DFT results

| Crystal | Symmetry | Functional | ΔH_mix relative to Ta2O5 (C2/c) and V2O5 (C2/c) [meV atom⁻¹] |
|---|---|---|---|
| TaVO5 | P-1 | GGA-PBEsol | 22.60 |